Simulation summary

formula & system & theory & remark & shortest Cl(adsorbate)-W(surface) bond length [Å] \\
\hline
BCl3 adsorbed on bare WC(0001), ending in W & coverage 1.14 per nm², intact & rev-vdW-DF2 & at best metastable, as a reacted form is lower in r2SCAN+rVV10 & 2.56 \\